r²SCAN+rVV10 run on titanium(IV) oxide(B) finished: shear modulus = 67 GPa, Young's modulus (Y) = 182 GPa; vs lab value: TiO2 (phase not stated): Young's modulus = 288 GPa (polycrystal, 298 K); TiO2 (rutile, P42/mnm): shear modulus = 112.4 GPa (ultrasonic)